Simulation summary

Calculations on an O atom (neighbours Ga at 1.82 Å (which has 4 O), Ga at 1.84 Å (4 O), Zn at 2.05 Å (6 O); 2.88 Å from the defect) at an O vacancy (charge 0; the missing O was bonded to 2 Ga and 1 Zn; nearest metals Ga at 1.1 Å, Zn at 2.1 Å, Ga at 2.8 Å, Ga at 3.0 Å and Ga at 3.2 Å) in amorphous-phase InGaZnO₄ with HSE06 on r2SCAN geometries (remark: such values missed their lab check; a learned potential made the glass; the sign means little, as η is near 1) yield a quadrupole coupling C_Q of ¹⁷O of 5.71 MHz and a field-gradient asymmetry η of 0.94.